DFT results

| compound | space group | method | volume per atom [Å^3/atom] |
|---|---|---|---|
| tetragonal ZrAlC2 (zirconium aluminum carbide) | P4/mmm | PBEsol | 12 |